crystal & theory & remark & thermochemical threshold energy at 0 K [eV] \\
\hline
the gas-phase dissociative electron attachment e⁻ + BCl(NMe2) → BCl⁻ + NMe2 & CCSD(T)//ωB97X-D3(BJ) & not checked against measurements & 3.70 \\
gas-phase dissociative electron attachment e⁻ + SnCl4(NMe3) → SnCl3(NMe3) + Cl⁻ & PBE0-D3(BJ)//ωB97X-D3(BJ) & not checked against measurements & -0.26 \\